Calculated properties

W3N in P6322, on the lattice of Ti3N; r2SCAN meta-GGA; resistivity ρ at 300 K 64.5 μΩ-cm
LiNaAl2S4 in I-4, tetragonal, in the LiAgAl2S4 lattice; HSE06 hybrid DFT; calculated direct gap E_g,dir 4.903 eV
K2AuP in Cmcm; GLLB-SC; calculated direct gap E_g,dir 2.237 eV
La2Ni2GeP in P-6m2, hexagonal; DFT (PBEsol); bulk elastic modulus 106 GPa
CsTaOI3Br in P1, triclinic; DFT (PBEsol); calculated direct gap E_g,dir 0.963 eV
L12 ZrPt3; DFT (PBEsol); density of states within about 0.2 eV of the Fermi energy 0.151 states/eV per atom; average Fermi velocity 3.950 10⁵ m/s
Pb4Se2STe in Cm, monoclinic, ε_[001] = -1%, uniaxial; PET-MAD-S 1.6 (machine-learned potential); lowest zone-center optical phonon frequency (negative if imaginary) 26.41 1/cm
Cd3Hg2Zn3S8 in P3m1, trigonal, biaxially strained by -1% in the (0001) plane; HSE06 hybrid DFT; calculated energy gap 1.58 eV